We ran r²SCAN on SiSbAs in #55 and found that its K_0 is 18 GPa.
When a neutral vacancy on the Zn sublattice in HfZnP2 in #156 (at the Zn-rich extreme) is calculated with r²SCAN, the E_form is 1.55 eV.
When KBiSe2 in #227 is calculated with r²SCAN+rVV10, the net magnetization is 0.00 μB/atom.
We ran LDA on Ra7Ba25O32 in #221 and found that its formation energy from the elements is -2.77 eV/atom.
We ran r²SCAN on the YZrRe3Os(10-14) surface in #160 and found that its surface energy is 2.70 J/m².
When the LiNbO3-type ZnGeO3(01-15) surface is calculated with r²SCAN (remark: may be polar), the surface energy is 1.55 J/m².
We ran r²SCAN on NaLi5Mg2V8B18F2 in #156 and found that its decomposition energy ΔE_d (compound minus competing phases) is 27 meV atom⁻¹ and its D(E_F) is 0.32 per eV per atom.
When BiGaO3 in #36 is calculated with r²SCAN, the decomposition energy ΔE_d (compound minus competing phases) is 57 meV atom⁻¹.